Simulation summary

## monoclinic ordered PtSSe₀.₅Te₀.₅ (Cm), neutral sulfur-on-platinum antisite defect (SPt) (next to 3 S, 1 Se and 2 Te), 36-atom supercell
rVV10 results
density of states within about 0.4 eV of the Fermi level: 0.279 states/eV per atom

## tetragonal Al₇AgLa₂ (P4mm), neutral lanthanum monovacancy (VLa) (next to 16 Al), 40-atom supercell
DFT-HSE06 results
density of states within about 0.4 eV of the Fermi level: 0.260 states/eV per atom

## tetragonal ZnNiPtTi (I-4m2), niobium incorporated on the titanium sublattice (NbTi), substituted fraction x = 1/8
r2SCAN+SOC results
density of states within about 0.4 eV of the Fermi level: 0.653 states/eV per atom

## tetragonal Al₂CuHf (P4/mmm), neutral copper-on-hafnium antisite defect (CuHf), 32-atom supercell
DFT-PBEsol results
density of states within about 0.4 eV of the Fermi level: 0.385 states/eV per atom